Calculated properties

- gas-phase oxygen atom transfer reaction OsO₄ + CO → OsO₃ + CO₂: ωB97X-D3(BJ) ΔS_rxn at 298 K and 1 bar 13.8 J/(mol K), ΔZPVE from reactants to products 5.4 kJ mol⁻¹
- H + MoOCl₄ → HCl + MoOCl₃ (abstraction, gas phase): ωB97X-D3(BJ) ΔS_rxn at 298 K and 1 bar 68.2 J/(mol K), ΔZPVE from reactants to products 12.5 kJ mol⁻¹
- formation of Co(SiH₃)₂(CO)₃ from Co(CO)₃ and Si₂H₆ by gas-phase oxidative addition: ωB97X-D3(BJ) (remark: the bond is only partly broken in the product) ΔS_rxn at 298 K and 1 bar -162.9 J/(mol K), ΔZPVE from reactants to products 10.0 kJ mol⁻¹
- the gas-phase oxidative addition RhCp + NH3 → RhH(NH2)Cp: ωB97X-D3(BJ) ΔS_rxn at 298 K and 1 bar -153.9 J/(mol K), ΔZPVE from reactants to products 5.0 kJ mol⁻¹